DFT results

Calculations on ZrMoSi (Pnma) with MACE-MPA-0 (machine-learned potential) yield a formation energy per atom of -0.74 eV per atom. Calculations on BaAgSbSe₃ (P2₁/m) with DFT (r2SCAN) yield a formation energy per atom of -0.94 eV per atom. Calculations on Co3PdFe (Cmcm) with BEEF-vdW (remark: doubtful: it includes the strain energy of another functional's geometry) yield a formation energy per atom of 0.07 eV per atom. Calculations on Pt₂Ag₃ (R3̄m) with optB88-vdW (remark: doubtful: it includes the strain energy of another functional's geometry) yield a formation energy per atom of -0.02 eV per atom. Calculations on Sc₄C₂F (R3̄m) with DFT (PBEsol) yield a formation energy per atom of -1.19 eV per atom. Calculations on AgIn₃P₂Te₂ (P4̄m2) with DFT (r2SCAN) yield a formation energy per atom of -0.35 eV per atom. Calculations on Ti3Ga2O (P4132) with rev-vdW-DF2 (remark: doubtful: it includes the strain energy of another functional's geometry) yield a formation energy per atom of -1.31 eV per atom. Calculations on a sheet of Ag2RhCl6 (R-3) (1 layer) with DFT-LDA (remark: doubtful: it includes the strain energy of another functional's geometry) yield a formation energy per atom of -0.63 eV per atom. With hybrid DFT (HSE06), we obtain for Ta₂Mo₄B₃C (Amm2) (remark: doubtful: it includes the strain energy of another functional's geometry) a formation energy per atom of -0.30 eV per atom. With WC, we obtain for Pb₂CdS₃ (Immm) (remark: doubtful: it includes the strain energy of another functional's geometry) a formation energy per atom of -0.53 eV per atom. Calculations on MnBeTe₂ (Cm) with hybrid DFT (HSE06) (remark: not the ground state) yield a formation energy per atom of -0.57 eV per atom. With DFT (PBEsol), we obtain for CoIr7Ge8 (R3) a formation energy per atom of -0.20 eV per atom. With DFT (PBEsol), we obtain for Mg₃SeS₂ (Pm) a formation energy per atom of -1.34 eV per atom. Calculations on Zr₈NO₂ (P3̄m1) with DFT (PBEsol) yield a formation energy per atom of -1.34 eV per atom. With hybrid DFT (HSE06), we obtain for Hf₃W₃C₄Si₂ (P3m1) a formation energy per atom of -0.39 eV per atom. With WC, we obtain for GaGe₂Bi (I4̄2d) (remark: doubtful: it includes the strain energy of another functional's geometry) a formation energy per atom of 0.12 eV per atom. With DFT (PBEsol), we obtain for ZnHg₃V₄O₁₄ (C2) a formation energy per atom of -1.76 eV per atom. Calculations on Y₃Sc₂GaSe₆ (Cm) with DFT (PBEsol) yield a formation energy per atom of -1.56 eV per atom. With SevenNet-0 (machine-learned potential), we obtain for Y₄BiTe₂S (Imma) a formation energy per atom of -1.34 eV per atom. Calculations on NaLiMn₃Te₄ (Cm) with PET-OMat-S (machine-learned potential) yield a formation energy per atom of -0.38 eV per atom. Calculations on Cu2HgSnSeS3 (Cm) with BEEF-vdW (remark: doubtful: it includes the strain energy of another functional's geometry) yield a formation energy per atom of -0.28 eV per atom. Calculations on Ba₂IrO₃ (Immm) with BEEF-vdW (remark: doubtful: it includes the strain energy of another functional's geometry) yield a formation energy per atom of -1.99 eV per atom. With MACE-MPA-0 (machine-learned potential), we obtain for Cu₂SbPS₆ (Cm) a formation energy per atom of -0.12 eV per atom. With DFT-LDA, we obtain for rubidium permanganate (RbMnO₄) (Pnma) (remark: doubtful: it includes the strain energy of another functional's geometry) a formation energy per atom of -1.69 eV per atom.